DFT results

CdSn6ZnO8 in Pm, neutral Sn vacancy (site 2 of 6), 32-atom cell; r²SCAN+D3(BJ); mean outward shift of the defect site's first shell of neighbours 0.135 Å; largest shift of a host atom 0.617 Å
Y8As3PS3 in R-3m, neutral P-on-S antisite, 30-atom cell; r2SCAN; mean outward shift of the defect site's first shell of neighbours -0.024 Å; largest shift of a host atom 0.034 Å
Hf2CoNi3Si4 in P-4m2, neutral Hf vacancy, 40-atom cell; r2SCAN; mean outward shift of the defect site's first shell of neighbours -0.003 Å; largest shift of a host atom 0.045 Å
TiCoAl in I4mm, neutral Ti vacancy, 27-atom cell; r2SCAN (remark: doubtful: the result may have an error that comes from the set-up or the analysis); mean outward shift of the defect site's first shell of neighbours -0.022 Å